Simulation summary

| Crystal | Space group | Case | Functional | Remark | Result |
|---|---|---|---|---|---|
| cubic calcium fluoride (CaF2) | Fm-3m | boron-on-calcium substitution, with the pure elements as reservoirs | r²SCAN with HSE06 band edges | not checked against measurements | defect formation energy E^f for a mid-gap Fermi level 5.66 eV; thermodynamically stable charge state at E_F = E_VBM + E_g/2 1 e |
| hexagonal niobium disilicide (NbSi2) | P6222 | titanium-on-silicon substitution | PBEsol + defect scattering theory | not checked against measurements | Δρ_0,avg/c in the dilute limit 43.0 μΩ cm per at.% |
| thermal ALD of Mo on Mo(110) from Mo(CH2CHCH2)4, then CH3CH(CH3)OH | - | doses: 10 Pa for 2 s then 100 Pa for 10 s, with 5 s purges | a mean-field microkinetic model on optB88-vdW//rev-vdW-DF2 (worse than guessing on published processes) | this model missed its lab check; the precursor already loosens a ligand as it lands; the model has no sink for the precursor's carbon, so any that stays limits growth; no growth of Mo, with solid C favoured; that may be false, as this functional puts deposition too far uphill | net growth per cycle of molybdenum at a deposition temperature of 200 °C 0.00 atoms/nm²; net growth per cycle of molybdenum at a deposition temperature of 300 °C 0.00 atoms/nm²; net growth per cycle of molybdenum at a deposition temperature of 400 °C 0.00 atoms/nm² |
| polar orthorhombic (Pca21) ZrO2 | - | (001) film at -1% biaxial strain | DFT (r2SCAN) | not checked against measurements | unit-cell dimension a 5.233 Å; b-axis length 5.021 Å; c-axis length 5.129 Å |